Crystal, System, Functional, Remark, Harmonic vibrational frequency (intensity-weighted average) [1/cm]
"hydroxylated α-cristobalite SiO₂(101) (single silanols, 4.9 OH/nm²)", "band of the umbrella of CH3 bonded to C (2 modes per cell) at the reacting site after the step O-SiMe3* + AlMe2(OiPr) → O-AlMe(OiPr)* + SiMe4 (earlier: SiMe3(NMe2) binds at O-H and loses NMe2 as HNMe2), 1.6 nm² cell", PBEsol, such values missed their lab check in r2SCAN+rVV10; the product may have lower forms, 1334